DFT results

Calculations on a Ga dangling bond with N_3 back-bonding and an added F, near the HfO<sub>2</sub>-on-GaN(0001) interface (in the GaN, 0.7 Å away from interface 1 with HfO<sub>2</sub>, gallium face (0001)) with HSE06 (remark: one site in one model; the site was built around H, so may be tight; a lower structure may be missing; the passivant also bonds to other atoms; not checked against measurements) yield a F binding energy (positive if bound) relative to interstitial F 5.1 Å into GaN, Fermi level at the GaN VBM of 4.06 eV, a binding energy (bound if positive) versus interstitial F at a depth of 5.1 Å in GaN, Fermi energy at mid-gap of GaN of 4.06 eV and an E<sub>b</sub> (positive = bound) vs. F_i at 5.1 Å depth in GaN, E<sub>F</sub> = E<sub>CBM</sub> of GaN of 3.73 eV.